one additional F atom incorporated in an amorphous W<sub>4</sub>N matrix, mean over cells, no tunneling by PBEsol + harmonic transition-state theory on rescaled r²SCAN geometries and vibrations (remark: not checked against measurements; a most stable site has a host atom moved to another place, and a lower one may have been missed; an unconverged hop may be higher; the glass itself settled at a site, which makes this unsure; a cell of the glass isn't fully settled; the settled glass's own saddles weren't calculated, which makes the barrier unsure; for H in metallic glasses such barriers are mostly above the measured ones; a learned potential made the glass; may be off by several orders of magnitude) => common logarithm of the diffusion coefficient D (m² s⁻¹) at 25 °C -48.5, common logarithm of the diffusion coefficient D (m² s⁻¹) at 100 °C -40.0, common logarithm of the diffusion coefficient D (m² s⁻¹) at 400 °C -25.1
V<sub>2</sub>N (space group #162), C<sub>i</sub> diffusion, on the way C takes a site of N and pushes that atom out, in the fastest direction, along [001] by r²SCAN + harmonic transition-state theory (remark: not checked against measurements; the lowest interstitial has a host atom off its site, which may take a high barrier to reach; in the undisturbed crystal it would dissolve less, bind to vacancies more strongly and perhaps move faster; one saddle of the network is mostly a move of host atoms, with an assumed prefactor) => log₁₀[D(100 °C)/(m² s⁻¹)] -41.3, log₁₀[D(400 °C)/(m² s⁻¹)] -25.8, log₁₀[D(800 °C)/(m² s⁻¹)] -18.7, diffusion E<sub>a</sub> (local Arrhenius slope, 400 °C) 2.56 eV, log10 D<sub>0</sub> (D<sub>0</sub> in m²/s, T = 400 °C) -6.7
MoN (space group #62), F<sub>i</sub> diffusion, in the fastest direction, along [010] by r²SCAN+rVV10 + harmonic transition-state theory on rescaled r²SCAN geometries and vibrations (remark: not checked against measurements; the small cell strains the saddle, raising its energy; most of the impurity would be trapped at vacancies, so a measured diffusivity would be lower) => log₁₀[D(100 °C)/(m² s⁻¹)] -28.7, log₁₀[D(400 °C)/(m² s⁻¹)] -18.9, log₁₀[D(800 °C)/(m² s⁻¹)] -14.3, diffusion E<sub>a</sub> (local Arrhenius slope, 400 °C) 1.63 eV, log10 D<sub>0</sub> (D<sub>0</sub> in m²/s, T = 400 °C) -6.7
one additional He atom incorporated in an amorphous Ru<sub>50</sub>Ta<sub>50</sub> matrix, mean over cells, no tunneling by PBEsol + harmonic transition-state theory on rescaled r²SCAN geometries and vibrations (remark: not checked against measurements; a site's energy may be too low, if the glass itself settled; for H in metallic glasses such barriers are mostly above the measured ones; a learned potential made the glass; may be off by several orders of magnitude) => common logarithm of the diffusion coefficient D (m² s⁻¹) at 25 °C -27.5, common logarithm of the diffusion coefficient D (m² s⁻¹) at 100 °C -23.2, common logarithm of the diffusion coefficient D (m² s⁻¹) at 400 °C -15.6
RhSi (space group Pnma), S migration by the interstitial mechanism, on the way S takes a site of Si and pushes that atom out, in the slowest direction, along [100] by PBEsol + harmonic transition-state theory on rescaled r²SCAN geometries and vibrations (remark: not checked against measurements; most of the impurity would be trapped at vacancies, so a measured diffusivity would be lower) => log₁₀[D(100 °C)/(m² s⁻¹)] -21.8, log₁₀[D(400 °C)/(m² s⁻¹)] -14.9, log₁₀[D(800 °C)/(m² s⁻¹)] -11.8, diffusion E<sub>a</sub> (local Arrhenius slope, 400 °C) 1.13 eV, log10 D<sub>0</sub> (D<sub>0</sub> in m²/s, T = 400 °C) -6.5
W<sub>2</sub>C (space group #162), N<sub>i</sub> diffusion, at rest N takes a site of C and pushes that atom out, in the fastest direction, within the (001) plane by r²SCAN + harmonic transition-state theory (remark: not checked against measurements; the lowest interstitial has a host atom off its site, which may take a high barrier to reach; in the undisturbed crystal it would dissolve less, bind to vacancies more strongly and perhaps move faster; one saddle of the network is mostly a move of host atoms, with an assumed prefactor; most of the impurity would be trapped at vacancies, so a measured diffusivity would be lower; reaching this path from the most stable site may cost more) => log₁₀[D(100 °C)/(m² s⁻¹)] -20.4, log₁₀[D(400 °C)/(m² s⁻¹)] -14.6, log₁₀[D(800 °C)/(m² s⁻¹)] -11.9, diffusion E<sub>a</sub> (local Arrhenius slope, 400 °C) 0.96 eV, log10 D<sub>0</sub> (D<sub>0</sub> in m²/s, T = 400 °C) -7.4
Ni2Al3 (space group P-3m1), F migration by the interstitial mechanism, in the slowest direction, along [001] by RPBE + harmonic transition-state theory on rescaled r²SCAN geometries and vibrations (remark: not checked against measurements; the barrier within one plane is at rougher settings; one saddle of the network is mostly a move of host atoms, with an assumed prefactor; one hop wasn't confirmed by a DFT saddle, so a barrier may be higher; reaching this path from the most stable site may cost more) => log₁₀[D(100 °C)/(m² s⁻¹)] -47.1, log₁₀[D(400 °C)/(m² s⁻¹)] -28.6, log₁₀[D(800 °C)/(m² s⁻¹)] -20.1, diffusion E<sub>a</sub> (local Arrhenius slope, 400 °C) 3.06 eV, log10 D<sub>0</sub> (D<sub>0</sub> in m²/s, T = 400 °C) -5.7
TaB<sub>2</sub> (space group #191), O<sub>i</sub> diffusion, in the slowest direction, along [001] by r²SCAN+rVV10 + harmonic transition-state theory on rescaled r²SCAN geometries and vibrations (remark: not checked against measurements; the real crystal is probably full of vacancies, unlike this ideal one; a lower path may have been missed; most of the impurity would be trapped at vacancies, so a measured diffusivity would be lower) => log₁₀[D(100 °C)/(m² s⁻¹)] -24.0, log₁₀[D(400 °C)/(m² s⁻¹)] -16.1, log₁₀[D(800 °C)/(m² s⁻¹)] -12.4, diffusion E<sub>a</sub> (local Arrhenius slope, 400 °C) 1.33 eV, log10 D<sub>0</sub> (D<sub>0</sub> in m²/s, T = 400 °C) -6.1
Ti (space group #194), Cl<sub>i</sub> diffusion, in the fastest direction, within the (001) plane by r²SCAN + harmonic transition-state theory (remark: not checked against measurements) => log₁₀[D(100 °C)/(m² s⁻¹)] -23.2, log₁₀[D(400 °C)/(m² s⁻¹)] -15.7, log₁₀[D(800 °C)/(m² s⁻¹)] -12.3, diffusion E<sub>a</sub> (local Arrhenius slope, 400 °C) 1.25 eV, log10 D<sub>0</sub> (D<sub>0</sub> in m²/s, T = 400 °C) -6.4
TiSi<sub>2</sub> (space group #63), Ar<sub>i</sub> diffusion, on the way Ar takes a site of Si and pushes that atom out, in the slowest direction, along [010] by r²SCAN + harmonic transition-state theory (remark: not checked against measurements; the lowest interstitial has a host atom off its site, which may take a high barrier to reach; the small cell strains the interstitial, raising its energy; the small cell strains the saddle, raising its energy; the barrier within one plane is at rougher settings; one saddle of the network is mostly a move of host atoms, with an assumed prefactor; one hop wasn't confirmed by a DFT saddle, so a barrier may be higher; a lower path may have been missed; most of the impurity would be trapped at vacancies, so a measured diffusivity would be lower; reaching this path from the most stable site may cost more) => log₁₀[D(100 °C)/(m² s⁻¹)] -34.6, log₁₀[D(400 °C)/(m² s⁻¹)] -22.2, log₁₀[D(800 °C)/(m² s⁻¹)] -16.5, diffusion E<sub>a</sub> (local Arrhenius slope, 400 °C) 2.04 eV, log10 D<sub>0</sub> (D<sub>0</sub> in m²/s, T = 400 °C) -6.9
CoSi (space group #198), I<sub>i</sub> diffusion, at rest I takes a site of Si and pushes that atom out by PBEsol + harmonic transition-state theory on rescaled r²SCAN geometries and vibrations (remark: not checked against measurements; the small cell strains the interstitial, raising its energy; the small cell strains the saddle, raising its energy; one saddle of the network is mostly a move of host atoms, with an assumed prefactor; most of the impurity would be trapped at vacancies, so a measured diffusivity would be lower) => log₁₀[D(100 °C)/(m² s⁻¹)] -43.5, log₁₀[D(400 °C)/(m² s⁻¹)] -27.6, log₁₀[D(800 °C)/(m² s⁻¹)] -20.3, diffusion E<sub>a</sub> (local Arrhenius slope, 400 °C) 2.63 eV, log10 D<sub>0</sub> (D<sub>0</sub> in m²/s, T = 400 °C) -7.9
ZrSi2 (space group Cmcm), P migration by the interstitial mechanism, at rest P takes a site of Si and pushes that atom out, in the slowest direction, along [010] by RPBE + harmonic transition-state theory on rescaled r²SCAN geometries and vibrations (remark: not checked against measurements; one saddle of the network is mostly a move of host atoms, with an assumed prefactor; a lower path may have been missed; most of the impurity would be trapped at vacancies, so a measured diffusivity would be lower) => log₁₀[D(100 °C)/(m² s⁻¹)] -39.7, log₁₀[D(400 °C)/(m² s⁻¹)] -25.1, log₁₀[D(800 °C)/(m² s⁻¹)] -18.3, diffusion E<sub>a</sub> (local Arrhenius slope, 400 °C) 2.43 eV, log10 D<sub>0</sub> (D<sub>0</sub> in m²/s, T = 400 °C) -6.9
VSi2 (space group P6222), N migration by the interstitial mechanism, in the slowest direction, along [001] by PBEsol + harmonic transition-state theory on rescaled r²SCAN geometries and vibrations (remark: not checked against measurements) => log₁₀[D(100 °C)/(m² s⁻¹)] -18.2, log₁₀[D(400 °C)/(m² s⁻¹)] -12.7, log₁₀[D(800 °C)/(m² s⁻¹)] -10.1, diffusion E<sub>a</sub> (local Arrhenius slope, 400 °C) 0.92 eV, log10 D<sub>0</sub> (D<sub>0</sub> in m²/s, T = 400 °C) -5.8
NiSi<sub>2</sub> (space group #225), C<sub>i</sub> diffusion by r²SCAN+rVV10 + harmonic transition-state theory on rescaled r²SCAN geometries and vibrations (remark: not checked against measurements; most of the impurity would be trapped at vacancies, so a measured diffusivity would be lower) => log₁₀[D(100 °C)/(m² s⁻¹)] -13.8, log₁₀[D(400 °C)/(m² s⁻¹)] -10.7, log₁₀[D(800 °C)/(m² s⁻¹)] -9.2, diffusion E<sub>a</sub> (local Arrhenius slope, 400 °C) 0.53 eV, log10 D<sub>0</sub> (D<sub>0</sub> in m²/s, T = 400 °C) -6.7
Pd (space group #225), F<sub>i</sub> diffusion by r²SCAN+rVV10 + harmonic transition-state theory on rescaled r²SCAN geometries and vibrations (remark: not checked against measurements; run without spin, though r2SCAN would give the crystal moments; most of the impurity would be trapped at vacancies, so a measured diffusivity would be lower) => log₁₀[D(100 °C)/(m² s⁻¹)] -9.5, log₁₀[D(400 °C)/(m² s⁻¹)] -8.0, log₁₀[D(800 °C)/(m² s⁻¹)] -7.3, diffusion E<sub>a</sub> (local Arrhenius slope, 400 °C) 0.26 eV, log10 D<sub>0</sub> (D<sub>0</sub> in m²/s, T = 400 °C) -6.1
VC (space group #225), O<sub>i</sub> diffusion, at rest O takes a site of C and pushes that atom out by r²SCAN + harmonic transition-state theory (remark: not checked against measurements; run without spin, though r2SCAN would give the crystal moments; a lower path may have been missed; most of the impurity would be trapped at vacancies, so a measured diffusivity would be lower) => log₁₀[D(100 °C)/(m² s⁻¹)] -60.7, log₁₀[D(400 °C)/(m² s⁻¹)] -36.8, log₁₀[D(800 °C)/(m² s⁻¹)] -25.7, diffusion E<sub>a</sub> (local Arrhenius slope, 400 °C) 3.97 eV, log10 D<sub>0</sub> (D<sub>0</sub> in m²/s, T = 400 °C) -7.1
one additional Br atom incorporated in an amorphous Ru<sub>50</sub>Ta<sub>50</sub> matrix, mean over cells, no tunneling by PBEsol + harmonic transition-state theory on rescaled r²SCAN geometries and vibrations (remark: not checked against measurements; a site's energy may be too low, if the glass itself settled; a most stable site has a host atom moved to another place, and a lower one may have been missed; the chain of hops may not join up in DFT; for H in metallic glasses such barriers are mostly above the measured ones; a learned potential made the glass; may be off by several orders of magnitude) => common logarithm of the diffusion coefficient D (m² s⁻¹) at 25 °C -48.9, common logarithm of the diffusion coefficient D (m² s⁻¹) at 100 °C -40.5, common logarithm of the diffusion coefficient D (m² s⁻¹) at 400 °C -25.7
Nb<sub>2</sub>N (space group #162), F<sub>i</sub> diffusion, in the fastest direction, within the (001) plane by RPBE + harmonic transition-state theory on rescaled r²SCAN geometries and vibrations (remark: not checked against measurements; the barrier for three-dimensional diffusion is at rougher settings; one hop wasn't confirmed by a DFT saddle, so a barrier may be higher) => log₁₀[D(100 °C)/(m² s⁻¹)] -13.5, log₁₀[D(400 °C)/(m² s⁻¹)] -10.5, log₁₀[D(800 °C)/(m² s⁻¹)] -9.1, diffusion E<sub>a</sub> (local Arrhenius slope, 400 °C) 0.50 eV, log10 D<sub>0</sub> (D<sub>0</sub> in m²/s, T = 400 °C) -6.7
RuO<sub>2</sub> (space group #136), P<sub>i</sub> diffusion, in the fastest direction, within the (001) plane by r²SCAN + harmonic transition-state theory (remark: not checked against measurements; run without spin, though r2SCAN would give the crystal moments; one saddle of the network is mostly a move of host atoms, with an assumed prefactor; a lower path may have been missed; most of the impurity would be trapped at vacancies, so a measured diffusivity would be lower) => log₁₀[D(100 °C)/(m² s⁻¹)] -30.6, log₁₀[D(400 °C)/(m² s⁻¹)] -20.0, log₁₀[D(800 °C)/(m² s⁻¹)] -15.1, diffusion E<sub>a</sub> (local Arrhenius slope, 400 °C) 1.76 eV, log10 D<sub>0</sub> (D<sub>0</sub> in m²/s, T = 400 °C) -6.8
an extra C atom in amorphous Ta50Si20N30, mean over cells, no tunneling by RPBE + harmonic transition-state theory on rescaled r²SCAN geometries and vibrations (remark: not checked against measurements; a cell of the glass isn't fully settled; the settled glass's own saddles weren't calculated, which makes the barrier unsure; a most stable site has a host atom moved to another place, and a lower one may have been missed; for H in metallic glasses such barriers are mostly above the measured ones; a learned potential made the glass; may be off by several orders of magnitude) => common logarithm of the diffusion coefficient D (m² s⁻¹) at 25 °C -48.3, common logarithm of the diffusion coefficient D (m² s⁻¹) at 100 °C -39.9, common logarithm of the diffusion coefficient D (m² s⁻¹) at 400 °C -25.0
an extra F atom in amorphous Ir45Ta55, mean over cells, no tunneling by r²SCAN + harmonic transition-state theory (remark: not checked against measurements; a site's energy may be too low, if the glass itself settled; a most stable site has a host atom moved to another place, and a lower one may have been missed; the search's rougher settings may have chosen the wrong site or path; an unconverged hop may be higher; for H in metallic glasses such barriers are mostly above the measured ones; a learned potential made the glass; may be off by several orders of magnitude) => common logarithm of the diffusion coefficient D (m² s⁻¹) at 25 °C -46.2, common logarithm of the diffusion coefficient D (m² s⁻¹) at 100 °C -38.2, common logarithm of the diffusion coefficient D (m² s⁻¹) at 400 °C -24.2
Ti2CN (space group I41/amd), H migration by the interstitial mechanism, no tunneling, in the fastest direction, along [001] by PBEsol + harmonic transition-state theory on rescaled r²SCAN geometries and vibrations (remark: not checked against measurements; most of the impurity would be trapped at vacancies, so a measured diffusivity would be lower) => log₁₀[D(100 °C)/(m² s⁻¹)] -11.1, diffusion E<sub>a</sub> (local Arrhenius slope, 400 °C) 0.34 eV
an extra O atom in amorphous Hf41Si11N48, mean over cells, no tunneling by r²SCAN + harmonic transition-state theory (remark: not checked against measurements; an unconverged hop may be higher; the glass itself settled at a saddle, which makes this unsure; a most stable site has a host atom moved to another place, and a lower one may have been missed; for H in metallic glasses such barriers are mostly above the measured ones; a learned potential made the glass; may be off by several orders of magnitude) => common logarithm of the diffusion coefficient D (m² s⁻¹) at 25 °C -54.9, common logarithm of the diffusion coefficient D (m² s⁻¹) at 100 °C -45.1, common logarithm of the diffusion coefficient D (m² s⁻¹) at 400 °C -27.9
one additional He atom incorporated in an amorphous Ti<sub>35</sub>Si<sub>22</sub>N<sub>43</sub> matrix, mean over cells, no tunneling by RPBE + harmonic transition-state theory on rescaled r²SCAN geometries and vibrations (remark: not checked against measurements; the glass itself settled at a site, which makes this unsure; a most stable site has a host atom moved to another place, and a lower one may have been missed; for H in metallic glasses such barriers are mostly above the measured ones; leaves out a cell whose lowest site has an imaginary mode; a learned potential made the glass; may be off by several orders of magnitude) => common logarithm of the diffusion coefficient D (m² s⁻¹) at 25 °C -43.0, common logarithm of the diffusion coefficient D (m² s⁻¹) at 100 °C -35.7, common logarithm of the diffusion coefficient D (m² s⁻¹) at 400 °C -22.9
RuSi (space group #221), Ar<sub>i</sub> diffusion, at rest Ar takes a site of Si and pushes that atom out by r²SCAN+rVV10 + harmonic transition-state theory on rescaled r²SCAN geometries and vibrations (remark: not checked against measurements; the small cell strains the interstitial, raising its energy; the small cell strains the saddle, raising its energy; most of the impurity would be trapped at vacancies, so a measured diffusivity would be lower) => log₁₀[D(100 °C)/(m² s⁻¹)] -29.1, log₁₀[D(400 °C)/(m² s⁻¹)] -19.6, log₁₀[D(800 °C)/(m² s⁻¹)] -15.2, diffusion E<sub>a</sub> (local Arrhenius slope, 400 °C) 1.58 eV, log10 D<sub>0</sub> (D<sub>0</sub> in m²/s, T = 400 °C) -7.8
NbSi<sub>2</sub> (space group #180), B<sub>i</sub> diffusion, in the slowest direction, along [001] by r²SCAN+rVV10 + harmonic transition-state theory on rescaled r²SCAN geometries and vibrations (remark: not checked against measurements) => log₁₀[D(100 °C)/(m² s⁻¹)] -39.6, log₁₀[D(400 °C)/(m² s⁻¹)] -24.5, log₁₀[D(800 °C)/(m² s⁻¹)] -17.6, diffusion E<sub>a</sub> (local Arrhenius slope, 400 °C) 2.50 eV, log10 D<sub>0</sub> (D<sub>0</sub> in m²/s, T = 400 °C) -5.8
Au (space group Fm-3m), F migration by the interstitial mechanism by RPBE + harmonic transition-state theory on rescaled r²SCAN geometries and vibrations (remark: not checked against measurements; most of the impurity would be trapped at vacancies, so a measured diffusivity would be lower) => log₁₀[D(100 °C)/(m² s⁻¹)] -11.3, log₁₀[D(400 °C)/(m² s⁻¹)] -9.2, log₁₀[D(800 °C)/(m² s⁻¹)] -8.2, diffusion E<sub>a</sub> (local Arrhenius slope, 400 °C) 0.35 eV, log10 D<sub>0</sub> (D<sub>0</sub> in m²/s, T = 400 °C) -6.6
RuTi (space group Pm-3m), Cl migration by the interstitial mechanism by RPBE + harmonic transition-state theory on rescaled r²SCAN geometries and vibrations (remark: not checked against measurements; most of the impurity would be trapped at vacancies, so a measured diffusivity would be lower) => log₁₀[D(100 °C)/(m² s⁻¹)] -21.6, log₁₀[D(400 °C)/(m² s⁻¹)] -14.8, log₁₀[D(800 °C)/(m² s⁻¹)] -11.6, diffusion E<sub>a</sub> (local Arrhenius slope, 400 °C) 1.13 eV, log10 D<sub>0</sub> (D<sub>0</sub> in m²/s, T = 400 °C) -6.3
TiAl (space group #123), Br<sub>i</sub> diffusion, in the slowest direction, within the (001) plane by PBEsol + harmonic transition-state theory on rescaled r²SCAN geometries and vibrations (remark: not checked against measurements; run without spin, though r2SCAN would give the crystal moments; most of the impurity would be trapped at vacancies, so a measured diffusivity would be lower) => log₁₀[D(100 °C)/(m² s⁻¹)] -29.7, log₁₀[D(400 °C)/(m² s⁻¹)] -19.1, log₁₀[D(800 °C)/(m² s⁻¹)] -14.1, diffusion E<sub>a</sub> (local Arrhenius slope, 400 °C) 1.76 eV, log10 D<sub>0</sub> (D<sub>0</sub> in m²/s, T = 400 °C) -5.9
MoC (space group #187), F<sub>i</sub> diffusion, on the way F takes a site of C and pushes that atom out, in the fastest direction, along [001] by r²SCAN+rVV10 + harmonic transition-state theory on rescaled r²SCAN geometries and vibrations (remark: not checked against measurements; most of the impurity would be trapped at vacancies, so a measured diffusivity would be lower) => log₁₀[D(100 °C)/(m² s⁻¹)] -42.2, log₁₀[D(400 °C)/(m² s⁻¹)] -26.2, log₁₀[D(800 °C)/(m² s⁻¹)] -18.8, diffusion E<sub>a</sub> (local Arrhenius slope, 400 °C) 2.64 eV, log10 D<sub>0</sub> (D<sub>0</sub> in m²/s, T = 400 °C) -6.4
one additional Cl atom incorporated in an amorphous Ta<sub>4</sub>N<sub>5</sub> matrix, mean over cells, no tunneling by r²SCAN + harmonic transition-state theory (remark: not checked against measurements; a most stable site has a host atom moved to another place, and a lower one may have been missed; an unconverged hop may be higher; leaves out a cell with no converged saddle; for H in metallic glasses such barriers are mostly above the measured ones; a learned potential made the glass; may be off by several orders of magnitude) => common logarithm of the diffusion coefficient D (m² s⁻¹) at 25 °C -77.2, common logarithm of the diffusion coefficient D (m² s⁻¹) at 100 °C -63.1, common logarithm of the diffusion coefficient D (m² s⁻¹) at 400 °C -38.0
IrO<sub>2</sub> (space group #136), N<sub>i</sub> diffusion, at rest N takes a site of O and pushes that atom out by r²SCAN + harmonic transition-state theory (remark: not checked against measurements; most of the impurity would be trapped at vacancies, so a measured diffusivity would be lower) => log₁₀[D(100 °C)/(m² s⁻¹)] -37.9, log₁₀[D(400 °C)/(m² s⁻¹)] -23.6, log₁₀[D(800 °C)/(m² s⁻¹)] -17.0, diffusion E<sub>a</sub> (local Arrhenius slope, 400 °C) 2.37 eV, log10 D<sub>0</sub> (D<sub>0</sub> in m²/s, T = 400 °C) -5.9